* Sn<sub>2</sub>Y<sub>2</sub>Cu<sub>2</sub>As<sub>3</sub>P (Cm): r2SCAN+D3(BJ) formation energy per atom -0.69 eV atom⁻¹
* Cs<sub>2</sub>AgRhCl<sub>6</sub> (P-3m1), -1% isotropic strain within the (10-10) plane: PBEsol static ε<sub>r</sub> 7.0
* CoAuCu (P3m1), +1% isotropic strain within the (11-20) plane: HISS computed E<sub>gap</sub> 0.00 eV
* BaNiF<sub>6</sub> (R-3m), +1% uniaxial deformation along [1-100]: optB88-vdW computed E<sub>gap</sub> 1.55 eV
* NbTiSi<sub>4</sub> (Amm2): HSE06 computed E<sub>gap</sub> 0.00 eV
* LaIn<sub>2</sub>BiS<sub>4</sub> (P2/m): PET-OMat-S (machine-learned potential) atomic volume 28.1 Å3/atom
* MgCd<sub>2</sub>Zn<sub>3</sub>S<sub>6</sub> (P3m1): MACE-MPA-0 (machine-learned potential) bulk modulus B<sub>0</sub> 59 GPa
* Na<sub>2</sub>MgSnSe<sub>4</sub> (I-4): PBEsol lowest zone-center optical phonon frequency (negative if imaginary) 49.87 1/cm, ε<sub>∞</sub> (isotropic average) 5.193, n<sub>avg</sub> (long-wavelength limit, mean over directions) 2.279, birefringence (n<sub>e</sub> − n<sub>o</sub>) 0.005